First-principles data

* Mg₅HgO₆ (P6̄m2, no. 187): DFT-HSE06 computed Eg^dir 1.104 eV, median energy of optical excitations 10.01 eV
* ordered Al₁.₅Ga₀.₅CO (Fmm2, no. 42), +1.6% uniaxial strain along [010]: DFT-HSE06 computed Eg^dir 2.305 eV, E(ε) − E(0) 2.035 meV per atom, longitudinal stress in uniaxial tension (+) or compression (−) 3.561 GPa
* lanthanum yttrium oxide (LaYO₃) (P3m1, no. 156): LDA (VWN) computed Eg^dir 4.289 eV
* Al2PSb (Pmc21), +0.5% biaxial strain in the (001) plane: GLLB-SC computed Eg^dir 1.691 eV